HSE06 ΔSCF on r2SCAN+rVV10 geometries run on clean MgO(100) surface, surface Mg atom (bonded to 5 O, and to Cl of the adsorbate; 0.1 Å above the adsorbate-free surface's top heavy atom; one of 3 alike) beside intact adsorbed Si2Cl6, surface coverage 0.71 nm⁻² (remark: its lab check passed, but had no case like this; its calibration, in a metal, may not carry over; a bond of the surface opens) finished: magnesium 2p3/2 ionisation energy referred to the adsorbate-free surface's vacuum level after calibration against a single measured line = 53.95 eV